Relaxed structures from a DFT study of interstitial Ga near the interface of amorphous HfO2 on amorphous InGaZn4O7

They can include metastable forms and reference structures, such as a clean host or a free molecule. Learned potentials proposed many of the starting structures, and made any amorphous part.

A periodic cell (Ga12Hf40In11O157Zn44, charge +3), relaxed in r2SCAN:
264
Lattice="11 0 0 0 11 0 0 0 26.5684" pbc="T T T"
O 4.404 8.617 0.035
O 10.935 7.11 0.515
O 2.934 6.444 0.683
In 1.361 2.411 0.935
O 9.751 9.895 0.94
O 6.753 8.945 0.993
Zn 7.329 7.089 1.12
O 6.198 5.526 1.312
O 1.997 9.972 1.346
O 5.341 0.043 1.453
Zn 5.866 1.915 1.504
O 1.216 4.423 1.482
Zn 2.959 8.335 1.479
In 7.878 10.51 1.769
Zn 4.441 5.929 1.993
Zn 3.459 0.109 2.064
Zn 0.294 10.401 2.061
O 10.835 1.477 2.167
Zn 10.165 7.679 2.171
O 7.764 1.497 2.328
O 2.629 1.828 2.511
Zn 5.546 9.092 2.647
O 5.371 3.329 2.658
Zn 6.951 4.396 2.736
O 8.923 4.129 2.754
O 8.429 7.247 2.757
Ga 9.276 2.358 2.894
O 4.271 7.737 2.86
Zn 1.45 5.181 3.209
O 3.418 5.42 3.616
O 0.119 6.562 3.628
O 10.579 9.388 3.691
O 7.004 9.975 3.692
Zn 0.979 1.888 3.804
In 3.7 3.233 3.791
O 4.052 10.531 3.913
In 9.003 5.764 4.181
Zn 5.758 0.323 4.431
O 1.691 3.57 4.455
O 2.258 8.386 4.53
O 9.943 1.888 4.617
Ga 3.623 7.02 4.645
O 7.073 4.917 4.659
Ga 0.466 8.036 4.7
Zn 10.2 10.963 4.841
Zn 7.995 8.883 4.886
O 1.332 0.337 5.115
O 4.998 2.08 5.068
Ga 2.802 10.063 5.138
Zn 6.359 3.384 5.5
O 8.26 7.236 5.705
O 5.089 7.425 5.683
Zn 1.048 4.756 5.945
O 10.052 5.022 5.88
O 8.876 10.327 6.094
Zn 9.57 3.129 6.177
O 2.417 6.145 6.244
Zn 6.501 6.144 6.167
O 6.033 10.863 6.39
O 0.083 7.988 6.481
Ga 1.204 1.418 6.665
O 7.773 2.439 6.734
Zn 4.698 1.323 6.821
Zn 5.342 9.002 6.788
O 0.492 3.07 6.935
O 5.327 4.51 6.889
O 3.333 9.545 6.859
Ga 7.712 0.529 6.953
O 2.862 1.167 7.416
In 9.472 6.622 7.357
Zn 10.342 9.585 7.439
Zn 3.7 5.316 7.516
Zn 2 7.697 7.536
O 10.999 0.427 7.652
O 7.614 5.555 7.961
O 6.362 8.361 8.349
In 6.574 3.68 8.44
O 5.243 2.034 8.534
Ga 2.676 10.495 8.459
O 10.702 5.603 8.727
O 9.432 8.405 8.737
O 1.362 9.184 8.705
O 7.728 0.291 8.751
Zn 0.649 3.917 8.75
O 3.467 6.95 8.843
O 2.612 4.179 8.889
Zn 3.312 2.386 9.227
Ga 0.214 0.961 9.426
Zn 4.652 8.375 9.47
In 6.746 6.475 9.625
O 4.185 10.264 9.588
Zn 5.744 0.561 9.658
O 2.018 0.793 9.815
O 10.669 2.632 9.823
In 7.74 9.364 9.789
O 5.336 4.92 10.018
In 10.978 8.971 10.341
Zn 8.27 1.387 10.419
O 7.367 3.15 10.411
O 10.101 10.889 10.361
In 3.278 5.543 10.454
Ga 10.305 5.943 10.469
O 8.45 6.14 10.871
O 6.065 8.019 10.861
O 4.071 2.1 11.04
O 0.604 7.122 11.019
O 6.922 10.991 11.091
Zn 5.569 3.373 11.358
In 3.311 0.003 11.527
O 8.962 8.872 11.491
Zn 8.433 4.29 11.635
O 10.431 4.576 11.724
Zn 10.782 2.648 11.784
O 1.574 9.795 11.891
O 2.292 4.599 12.079
O 3.721 6.897 12.096
Zn 2.084 7.965 12.165
Zn 9.405 10.648 12.228
O 9.09 1.619 12.274
Zn 2.749 2.68 12.409
Zn 8.295 7.401 12.538
Ga 5.169 7.965 12.571
O 4.694 9.751 12.571
Zn 6.366 10.781 12.93
O 1.02 1.833 12.992
Zn 0.587 5.44 13.071
O 5.143 4.011 13.158
O 6.542 7.027 13.409
O 3.699 0.952 13.459
O 8.187 4.112 13.561
Zn 3.501 5.134 13.6
Zn 1.026 10.893 13.691
O 6.536 1.61 13.767
Ga 8.261 2.277 13.836
O 1.375 7.13 13.751
O 9.54 6.67 13.867
O 10.202 9.993 13.861
Zn 6.48 5.086 13.961
Zn 10.73 8.139 14.284
O 7.136 9.583 14.272
O 2.966 3.225 14.411
O 10.945 4.277 14.642
Zn 4.07 10.271 14.593
Hf 4.809 2.228 14.67
O 4.504 8.221 14.712
O 2.164 9.755 14.872
Hf 1.153 2.712 15.001
O 9.283 1.515 15.162
Hf 9.276 5.259 15.313
Hf 8.718 10.334 15.344
O 3.103 5.774 15.419
Hf 2.558 7.727 15.38
Hf 6.494 7.832 15.504
O 7.255 5.886 15.603
O 0.952 0.892 15.654
O 4.763 0.682 16.018
O 5.13 3.77 16.024
O 0.621 7.956 16.12
O 8.449 8.337 16.081
O 8.205 3.762 16.236
O 7.529 0.444 16.564
O 10.212 10.008 16.609
O 1.87 3.307 16.84
Hf 1.281 10.263 16.847
O 5.352 6.522 17.003
O 5.859 9.072 17.012
Hf 3.412 4.643 17.082
O 9.8 6.007 17.119
Hf 8.744 2.056 17.186
O 2.867 8.738 17.177
Hf 6.591 4.683 17.344
Hf 10.057 8.023 17.4
Hf 5.827 0.034 17.659
O 1.945 0.627 18.128
O 10.272 3.484 18.055
Hf 4.446 7.902 18.153
O 10.141 1.012 18.302
O 7.241 2.812 18.312
O 2.968 6.185 18.339
Hf 0.927 2.256 18.509
O 4.882 4.22 18.492
O 0.295 9.349 18.611
O 7.676 5.81 18.755
O 8.729 8.613 18.888
O 7.455 0.205 19.033
O 4.688 9.845 18.977
O 5.088 1.447 19.238
Hf 9.581 5.063 19.153
O 2.301 3.729 19.284
O 0.298 6.779 19.336
Hf 9.345 10.563 19.519
O 5.579 7.342 19.8
Hf 4.176 3.174 20.066
Hf 1.851 5.618 20.072
Hf 7.635 7.534 20.166
Hf 7.192 1.933 20.276
Hf 1.036 8.701 20.317
O 8.631 3.587 20.363
O 0.634 1.939 20.534
Hf 4.347 10.915 20.587
O 10.931 4.605 20.743
O 2.717 7.522 20.667
O 2.396 10.204 20.728
O 8.965 1.066 20.835
O 8.992 6.338 20.902
O 10.873 10.3 21.012
O 5.891 3.37 21.111
O 3.321 1.611 21.213
O 3.604 4.99 21.189
O 8.374 9.438 21.275
O 6.152 0.466 21.474
Hf 10.003 2.68 21.531
Hf 4.662 7.305 21.626
Hf 1.57 0.678 21.876
O 4.752 9.348 21.883
O 10.968 7.916 22.006
O 6.735 7.83 22.076
O 1.402 5.864 22.323
Hf 10.226 5.83 22.402
Hf 6.708 9.872 22.563
O 7.841 2.488 22.668
O 5.665 5.83 22.708
Hf 9.909 9.819 22.778
Hf 6.505 4.042 22.933
O 10.818 1.144 22.962
O 1.792 3.212 23.011
Hf 3.002 4.667 23.127
O 10.279 3.85 23.221
O 1.311 9.717 23.198
O 8.255 5.443 23.404
O 3.559 7.256 23.385
Hf 1.553 7.67 23.41
O 8.28 10.854 23.47
O 4.632 3.428 23.677
O 8.88 8.172 23.701
O 2.33 0.914 23.875
Hf 7.075 7.029 24.053
O 10.966 6.679 24.431
O 6.194 8.917 24.444
O 5.741 0.674 24.47
Hf 7.631 1.495 24.476
Hf 0.549 2.481 24.459
Zn 9.098 4.192 24.875
O 2.453 5.58 24.886
O 10.467 9.836 24.937
Hf 4.015 1.89 24.957
O 7.216 3.542 24.966
O 9.501 1.849 25.223
Hf 1.832 10.399 25.184
O 5.588 6.128 25.272
O 2.042 8.349 25.288
Hf 3.86 7.096 25.488
Hf 9.831 7.955 25.532
O 2.303 2.835 25.692
O 10.884 4.077 25.729
O 3.665 0.011 25.842
O 8.17 6.968 25.896
Ga 9.753 0.191 26.067
O 0.645 0.84 26.091
Hf 5.645 10.129 26.07
O 7.706 0.161 26.201
Zn 5.94 4.412 26.257
O 5.074 2.673 26.447
Hf 1.078 5.57 26.418

A periodic cell (Ga12Hf40In11O157Zn44, charge +2, net moment 1 μB), relaxed in r2SCAN:
264
Lattice="11 0 0 0 11 0 0 0 26.5684" pbc="T T T"
O 4.342 8.691 0.012
O 10.995 6.921 0.524
O 3.039 6.423 0.583
In 3.05 2.985 0.896
O 6.693 8.958 0.937
O 9.614 9.108 1.032
Zn 7.259 7.091 1.105
O 6.131 5.494 1.285
O 1.86 9.931 1.274
O 1.564 4.37 1.392
Zn 2.906 8.317 1.39
Zn 5.82 1.79 1.458
O 5.117 10.98 1.504
O 9.832 0.738 1.648
In 7.982 10.406 1.734
Zn 4.403 5.965 2.002
Zn 0.117 9.98 2.011
Zn 10.029 7.423 2.126
Zn 3.276 0.018 2.179
O 4.884 3.339 2.343
O 2.529 1.791 2.531
O 8.686 3.919 2.637
Zn 5.488 9.133 2.609
O 7.303 1.347 2.722
Zn 6.696 4.267 2.681
Ga 8.98 2.142 2.777
O 8.302 7.025 2.777
O 4.193 7.772 2.822
Zn 1.46 5.154 3.139
Zn 0.966 1.93 3.642
O 0.083 6.455 3.597
O 7.067 9.809 3.613
O 3.422 5.432 3.654
O 10.496 9.278 3.764
In 3.69 3.278 4.038
O 4.084 10.529 3.962
In 8.885 5.557 4.137
Zn 5.923 0.354 4.242
O 10.094 1.802 4.265
O 1.64 3.592 4.429
O 2.21 8.372 4.54
O 6.903 4.81 4.557
Ga 3.597 7.047 4.624
Ga 0.428 7.925 4.689
Zn 8.094 8.735 4.771
Zn 10.279 10.909 4.824
O 5.072 2.078 5.024
O 1.354 0.328 5.063
Ga 2.809 10.04 5.151
Zn 6.476 3.289 5.603
O 8.212 7.099 5.678
O 5.064 7.401 5.661
O 9.995 4.912 5.817
Zn 1 4.761 5.914
O 8.937 10.242 6.045
Zn 9.651 2.999 6.095
Zn 6.442 6.088 6.117
O 2.379 6.115 6.257
O 6.077 10.825 6.272
O 0.054 7.881 6.477
Ga 1.249 1.37 6.626
O 7.905 2.291 6.571
Zn 5.387 8.99 6.72
Zn 4.745 1.228 6.753
Ga 7.754 0.42 6.89
O 0.505 3.015 6.889
O 5.31 4.475 6.88
O 3.347 9.503 6.866
In 9.441 6.552 7.326
O 2.906 1.134 7.381
Zn 10.358 9.52 7.412
Zn 3.669 5.285 7.504
Zn 1.98 7.65 7.539
O 0.032 0.38 7.615
O 7.596 5.496 7.968
O 6.369 8.349 8.322
Ga 2.688 10.457 8.445
O 5.259 1.986 8.485
In 6.492 3.695 8.511
O 7.725 0.253 8.707
Zn 0.653 3.877 8.714
O 10.694 5.56 8.701
O 9.435 8.363 8.735
O 1.359 9.15 8.694
O 3.466 6.916 8.846
O 2.614 4.143 8.888
Zn 3.327 2.345 9.191
Ga 0.221 0.931 9.389
Zn 4.66 8.352 9.42
Zn 5.772 0.513 9.61
In 6.761 6.474 9.615
O 4.194 10.241 9.587
O 2.027 0.764 9.783
O 10.674 2.6 9.802
In 7.759 9.346 9.773
O 5.343 4.909 10.049
In 10.978 8.947 10.333
O 10.103 10.876 10.346
Zn 8.287 1.367 10.4
O 7.361 3.121 10.438
Ga 10.313 5.918 10.446
In 3.273 5.523 10.456
O 6.069 8.016 10.841
O 8.461 6.13 10.87
O 4.065 2.096 11.028
O 0.611 7.096 11.017
O 6.94 10.982 11.077
Zn 5.573 3.339 11.398
O 8.976 8.866 11.493
In 3.331 10.995 11.518
Zn 8.439 4.279 11.634
O 10.439 4.559 11.715
Zn 10.792 2.628 11.762
O 1.589 9.79 11.892
O 2.292 4.596 12.091
O 3.732 6.886 12.114
Zn 2.091 7.957 12.17
Zn 9.417 10.64 12.228
O 9.101 1.61 12.277
Zn 2.755 2.674 12.409
Zn 8.311 7.393 12.537
Ga 5.186 7.964 12.544
O 4.713 9.749 12.578
Zn 6.387 10.787 12.924
O 1.025 1.825 12.993
Zn 0.582 5.453 13.065
O 5.152 4.018 13.181
O 6.552 7.052 13.416
O 3.724 0.956 13.459
O 8.195 4.121 13.565
Zn 3.505 5.146 13.602
Zn 1.04 10.887 13.691
O 6.547 1.621 13.768
Ga 8.277 2.283 13.836
O 1.384 7.142 13.768
O 9.554 6.684 13.874
O 10.21 10.002 13.876
Zn 6.493 5.108 13.964
Zn 10.743 8.149 14.315
O 7.151 9.611 14.297
O 2.971 3.224 14.415
O 10.949 4.291 14.645
Zn 4.083 10.281 14.598
Hf 4.821 2.243 14.68
O 4.514 8.246 14.753
O 2.172 9.767 14.886
Hf 1.152 2.716 14.993
O 9.3 1.539 15.175
Hf 9.286 5.275 15.323
O 3.118 5.787 15.425
Hf 2.572 7.742 15.404
Hf 8.737 10.349 15.372
Hf 6.501 7.865 15.527
O 7.261 5.915 15.606
O 0.971 0.905 15.674
O 4.777 0.7 16.033
O 5.133 3.786 16.039
O 8.46 8.365 16.119
O 8.207 3.789 16.242
O 0.637 7.968 16.152
O 7.545 0.47 16.583
O 10.242 10.021 16.632
O 1.86 3.323 16.83
Hf 1.301 10.284 16.873
O 5.377 6.565 17.027
Hf 3.411 4.649 17.083
O 9.801 6.035 17.121
O 5.875 9.1 17.051
Hf 8.753 2.086 17.2
O 2.883 8.769 17.195
Hf 6.605 4.733 17.357
Hf 10.081 8.045 17.445
Hf 5.84 0.061 17.679
O 10.267 3.52 18.071
O 1.947 0.653 18.166
Hf 4.452 7.929 18.192
O 10.144 1.04 18.319
O 7.259 2.854 18.325
O 2.977 6.21 18.322
Hf 0.924 2.293 18.509
O 4.896 4.272 18.494
O 0.319 9.382 18.661
O 7.689 5.855 18.77
O 8.755 8.668 18.935
O 4.664 9.894 18.993
O 7.473 0.24 19.058
O 5.106 1.488 19.238
O 2.317 3.772 19.249
Hf 9.594 5.115 19.169
O 0.284 6.787 19.301
Hf 9.365 10.609 19.584
O 5.607 7.408 19.84
Hf 4.195 3.225 20.06
Hf 1.86 5.659 20.06
Hf 7.654 7.604 20.218
Hf 7.208 1.983 20.276
O 8.636 3.646 20.398
Hf 1.069 8.76 20.371
O 0.608 2.008 20.529
O 2.762 7.551 20.613
Hf 4.358 10.975 20.604
O 10.943 4.654 20.757
O 8.97 1.133 20.872
O 9 6.388 20.925
O 2.414 10.239 20.862
O 5.925 3.44 21.09
O 10.898 10.368 21.077
O 3.328 1.678 21.196
O 3.573 4.951 21.217
O 8.411 9.528 21.342
O 6.163 0.551 21.484
Hf 9.998 2.753 21.578
Hf 4.68 7.399 21.675
Hf 1.544 0.79 21.88
O 4.82 9.434 21.879
O 0.015 7.931 21.989
O 6.782 7.915 22.129
O 1.44 5.885 22.32
Hf 10.25 5.892 22.423
Hf 6.733 9.975 22.61
O 7.872 2.565 22.744
O 5.653 5.914 22.718
O 1.734 3.091 22.921
Hf 6.535 4.122 22.907
Hf 9.95 9.931 22.902
O 10.821 1.2 23.035
Hf 2.924 4.572 23.115
O 10.28 3.936 23.246
O 8.256 5.528 23.407
O 3.571 7.557 23.396
O 1.1 9.714 23.374
Hf 1.523 7.672 23.49
O 4.67 3.455 23.581
O 8.3 10.945 23.565
O 2.47 0.776 23.78
O 8.943 8.33 23.839
Hf 7.135 7.132 24.107
O 5.753 0.692 24.35
O 10.943 6.724 24.428
O 6.195 8.985 24.479
Hf 7.655 1.55 24.578
Hf 4.026 1.787 24.644
Hf 0.537 2.585 24.566
O 2.467 5.735 24.743
Zn 9.074 4.339 24.894
O 7.185 3.609 24.995
O 9.493 1.976 25.311
O 5.636 6.204 25.274
O 10.439 10.043 25.276
Hf 1.806 10.427 25.269
O 2.461 3.067 25.415
Hf 3.918 7.187 25.422
O 1.971 8.37 25.385
O 10.866 4.173 25.709
Hf 9.866 8.051 25.715
O 3.667 0.114 25.849
O 8.215 6.966 25.929
O 0.848 1.073 26.026
Hf 5.599 10.21 26.106
Zn 5.921 4.445 26.216
Ga 10.064 0.572 26.345
O 7.415 0.409 26.401
O 4.91 2.661 26.393
Hf 1.167 5.537 26.358

A periodic cell (Ga12Hf40In11O157Zn44, charge +1), relaxed in r2SCAN:
264
Lattice="11 0 0 0 11 0 0 0 26.5684" pbc="T T T"
O 4.538 8.659 0.069
O 9.874 9.855 0.436
O 2.982 6.487 0.645
O 10.93 7.195 0.585
In 1.163 2.581 0.863
O 6.881 9.165 0.996
Zn 7.258 7.232 1.11
O 1.978 9.962 1.201
O 6.179 5.623 1.269
O 5.123 0.107 1.448
Zn 2.989 8.363 1.38
O 10.251 1.748 1.461
Zn 5.747 1.979 1.508
O 1.229 4.571 1.48
Zn 0.225 9.944 1.871
Zn 4.346 5.768 1.957
In 8.053 10.58 2.035
Zn 3.26 0.187 2.063
Zn 10.114 7.471 2.288
O 4.989 3.557 2.441
Zn 5.406 9.279 2.437
O 2.275 1.83 2.503
O 7.359 1.634 2.588
O 8.729 4.222 2.649
Ga 9.025 2.432 2.723
Zn 6.741 4.417 2.714
O 4.316 7.751 2.741
O 8.302 7.252 2.866
Zn 1.412 5.165 3.269
O 10.686 9.11 3.55
O 3.343 5.489 3.697
O 6.745 9.871 3.744
In 3.538 3.224 3.805
O 0.012 6.396 3.765
Zn 0.833 1.814 3.865
O 3.908 10.57 3.866
In 8.895 5.626 4.234
Zn 9.57 10.812 4.22
O 9.923 1.921 4.326
Zn 5.648 0.325 4.401
Ga 3.77 7.157 4.448
O 1.587 3.545 4.495
Zn 7.66 8.428 4.471
O 6.907 4.874 4.632
O 2.28 8.307 4.621
Ga 0.487 7.91 4.753
O 4.882 2.097 5.017
O 1.325 0.315 5.115
Ga 2.736 10.058 5.148
Zn 6.273 3.338 5.523
O 5.12 7.454 5.639
O 8.165 7.136 5.715
O 9.904 4.902 5.94
Zn 0.89 4.646 6.005
O 8.902 10.492 5.999
Zn 9.507 2.97 6.066
Zn 6.419 6.087 6.221
O 5.964 10.905 6.38
O 2.143 5.981 6.526
O 10.985 7.952 6.501
Ga 1.136 1.284 6.675
O 7.703 2.421 6.691
Zn 4.602 1.299 6.8
Zn 5.334 9.032 6.774
Ga 7.659 0.51 6.899
O 0.338 2.903 6.946
O 5.274 4.49 6.931
O 3.375 9.645 6.85
Zn 10.124 9.593 7.248
In 9.415 6.577 7.36
O 2.803 1.202 7.478
Zn 3.601 5.213 7.528
Zn 1.824 7.486 7.706
O 0.143 0.195 7.768
O 7.57 5.519 8.001
O 6.328 8.338 8.343
O 5.224 2.007 8.517
In 6.55 3.641 8.459
Ga 2.656 10.441 8.463
O 7.718 0.256 8.711
Zn 0.596 3.858 8.725
O 10.681 5.581 8.74
O 9.394 8.407 8.7
O 3.514 6.85 8.896
O 1.517 9.006 8.851
O 2.55 4.101 8.963
Zn 3.289 2.323 9.241
Ga 0.237 0.899 9.472
Zn 4.612 8.346 9.455
Zn 5.754 0.522 9.608
O 4.198 10.242 9.592
In 6.7 6.442 9.652
O 10.64 2.564 9.826
In 7.705 9.333 9.776
O 2.028 0.719 9.875
O 5.346 4.851 10.071
In 10.94 8.926 10.273
Zn 8.301 1.337 10.404
O 7.38 3.093 10.418
O 10.09 10.852 10.396
In 3.296 5.475 10.484
Ga 10.28 5.902 10.485
O 8.425 6.098 10.886
O 6.039 7.995 10.866
O 4.078 2.07 11.055
O 0.536 7.107 11.072
O 6.924 10.974 11.074
Zn 5.591 3.304 11.387
O 8.933 8.835 11.477
In 3.332 10.963 11.534
Zn 8.42 4.245 11.644
O 10.424 4.536 11.732
Zn 10.772 2.611 11.786
O 1.588 9.776 11.935
O 2.286 4.577 12.109
O 3.715 6.865 12.134
Zn 2.065 7.938 12.169
Zn 9.399 10.593 12.241
O 9.091 1.578 12.297
Zn 2.76 2.653 12.41
Zn 8.3 7.371 12.546
Ga 5.167 7.94 12.585
O 4.721 9.732 12.591
Zn 6.392 10.771 12.923
O 1.032 1.817 12.98
Zn 0.589 5.43 13.071
O 5.161 3.994 13.175
O 6.549 7.015 13.426
O 3.728 0.934 13.473
O 8.197 4.096 13.575
Zn 3.513 5.129 13.607
Zn 1.054 10.854 13.677
O 6.555 1.601 13.774
O 1.395 7.109 13.786
Ga 8.285 2.261 13.859
O 9.554 6.662 13.879
O 10.215 9.968 13.873
Zn 6.495 5.073 13.989
Zn 10.756 8.12 14.309
O 7.174 9.585 14.275
O 2.978 3.207 14.413
O 10.956 4.269 14.642
Zn 4.094 10.262 14.604
Hf 4.826 2.229 14.675
O 4.528 8.212 14.734
O 2.198 9.728 14.884
Hf 1.157 2.69 14.981
O 9.33 1.53 15.187
Hf 9.303 5.256 15.335
O 3.144 5.761 15.428
Hf 2.589 7.714 15.418
Hf 8.75 10.335 15.357
Hf 6.519 7.84 15.522
O 0.987 0.86 15.604
O 7.287 5.892 15.616
O 4.779 0.693 16.034
O 5.156 3.77 16.037
O 8.479 8.349 16.106
O 0.654 7.965 16.153
O 8.231 3.765 16.251
O 7.545 0.476 16.536
O 10.243 10.018 16.624
O 1.868 3.307 16.812
Hf 1.319 10.277 16.848
O 5.412 6.57 17.026
O 5.886 9.107 17.002
Hf 3.43 4.617 17.088
O 9.84 6.028 17.126
Hf 8.757 2.064 17.226
O 2.909 8.77 17.198
Hf 6.633 4.721 17.377
Hf 10.094 8.044 17.436
Hf 5.869 0.067 17.655
O 1.983 0.678 18.075
O 10.299 3.515 18.076
Hf 4.482 7.928 18.186
O 10.199 1.041 18.294
O 2.994 6.205 18.279
O 7.286 2.881 18.351
Hf 0.964 2.294 18.503
O 4.922 4.262 18.496
O 0.323 9.401 18.638
O 7.728 5.839 18.773
O 8.764 8.667 18.908
O 7.549 0.309 18.998
O 4.782 9.872 18.985
O 5.131 1.49 19.224
O 2.363 3.779 19.228
Hf 9.622 5.104 19.176
O 0.342 6.849 19.332
Hf 9.409 10.606 19.535
O 5.665 7.399 19.813
Hf 1.912 5.674 20.046
Hf 4.226 3.225 20.082
Hf 7.694 7.62 20.238
Hf 7.258 1.991 20.318
Hf 1.116 8.757 20.327
O 8.7 3.64 20.387
O 0.714 1.988 20.521
O 2.836 7.59 20.529
O 2.452 10.294 20.544
Hf 4.411 10.97 20.566
O 0.014 4.664 20.738
O 9.042 1.113 20.851
O 9.066 6.405 20.928
O 10.95 10.351 21.038
O 5.942 3.429 21.106
O 3.639 5.048 21.138
O 3.387 1.655 21.226
O 8.378 9.509 21.27
O 6.216 0.523 21.459
Hf 10.096 2.732 21.531
Hf 4.713 7.4 21.628
Hf 1.657 0.673 21.853
O 4.783 9.437 21.897
O 6.764 7.929 22.128
O 0.01 8.038 22.058
O 1.467 6.015 22.302
Hf 10.319 5.898 22.431
O 5.697 5.88 22.63
O 7.876 2.548 22.657
Hf 6.7 9.974 22.653
Hf 9.895 9.898 22.773
O 10.907 1.199 22.92
Hf 6.584 4.129 22.937
O 1.898 3.395 23.031
O 1.89 9.767 23.045
Hf 3.131 4.83 23.125
O 10.36 3.925 23.201
O 8.326 5.533 23.415
O 3.586 7.263 23.358
Hf 1.562 7.799 23.477
O 8.322 10.932 23.525
O 4.708 3.511 23.668
O 2.336 1.075 23.844
O 8.862 8.32 23.767
Hf 7.168 7.116 24.102
O 5.826 0.669 24.378
Hf 0.682 2.527 24.404
Hf 7.671 1.579 24.523
O 0.005 6.735 24.511
O 6.19 8.972 24.492
O 10.915 9.617 24.549
Hf 4.045 1.964 24.92
O 7.292 3.643 24.949
Zn 9.21 4.2 24.875
O 2.528 5.645 24.9
O 9.577 2.011 25.121
Hf 1.908 10.451 25.099
O 5.648 6.155 25.214
O 2.186 8.399 25.33
Hf 3.951 7.173 25.471
Hf 9.881 8.184 25.609
O 3.749 0.054 25.732
O 2.397 2.852 25.743
O 0.021 4.105 25.741
O 8.2 7.118 25.939
O 0.684 0.886 25.96
Hf 5.717 10.255 26.105
Zn 6.014 4.469 26.242
O 7.715 0.503 26.366
O 5.208 2.682 26.357
Hf 1.107 5.708 26.38
Ga 9.784 0.705 26.461
